Computed values

HSE06 on r2SCAN+rVV10 geometries gives a (101)-oriented TiO2/SnO2 superlattice in the rutile structure (alternating 1 and 3 cation planes, zero stress, space group Pc) (remark: not checked against measurements) a calculated bandgap of 3.48 eV.